Calculated properties

MACE-MPA-0 (machine-learned potential) predicts that ordered Ga$_{0.2}$Al$_{0.8}$P (space group Cm) has an E$_{form}$ of -0.59 eV atom⁻¹.
DFT (PBE) predicts that Pb$_2$Ir$_2$O$_5$ (space group P4/mmm) (remark: doubtful: it includes the strain energy of another functional's geometry) has an E$_{form}$ of -0.56 eV atom⁻¹.
SevenNet-l3i5 (machine-learned potential) predicts that In2TaNb3Ge4Sb2 (space group I4mm) has an E$_{form}$ of -0.16 eV atom⁻¹.
PBE+D3(BJ) gives ordered WS$_{1.2}$Se$_{0.8}$ (space group Cm) an E$_{form}$ of -0.79 eV atom⁻¹.
DFT (PBE) gives GaAlN2 (space group F-43m) an E$_{form}$ of -0.92 eV atom⁻¹.
DFT-LDA predicts that SnReSe$_4$ (space group P2/m) (remark: doubtful: it includes the strain energy of another functional's geometry) has an E$_{form}$ of -0.18 eV atom⁻¹.
r2SCAN meta-GGA predicts that Ta$_3$C$_2$Si (space group P6$_3$/mmc) has an E$_{form}$ of -0.61 eV atom⁻¹.
MACE-MPA-0 (machine-learned potential) gives NiCuAl$_2$ (space group P4mm) an E$_{form}$ of -0.31 eV atom⁻¹.
r²SCAN+SOC predicts that AgLiTcCl$_6$ (space group R3) (remark: doubtful: it includes the strain energy of another functional's geometry) has an E$_{form}$ of -1.02 eV atom⁻¹.
r2SCAN meta-GGA predicts that Hf$_2$TiNbN$_4$ (space group Imma) (ordered Imma structure with 62% unlike-atom pairs) has an E$_{form}$ of -1.77 eV atom⁻¹.
PBE+D3(BJ) gives Ga$_3$As$_2$Sb (space group I-4m2) an E$_{form}$ of -0.22 eV atom⁻¹.
PET-OMat-S (machine-learned potential) gives Ta$_3$C$_2$ (space group P6$_3$/mmc) an E$_{form}$ of -0.40 eV atom⁻¹.